When a surface Ta atom (bonded to 10 Ta, and to O of the adsorbate; 0.1 Å above the adsorbate-free surface's top heavy atom; Ta-Ta 2.85 to 3.39 Å, Ta-adsorbate O 2.09 Å) beside intact adsorbed hexafluoroacetylacetone (enol) on bare Ta(110) (coverage 0.81 per nm²) is calculated with r2SCAN on r2SCAN+rVV10 geometries, the Bader charge of Ta (ground state) is 0.41 e and the Bader charge of Ta (with the core hole, counting its charge) is -0.29 e.

When single Ta atom on suspended monolayer h-BN with a B monovacancy, 2% biaxial tension applied (relaxed adsorption geometry) is calculated with r2SCAN+rVV10, the Bader charge of Ta is 1.59 e, the Hirshfeld moment of Ta is 1.70 μB, the net spin moment is 2 μB and the shortest Ta-N distance is 1.93 Å.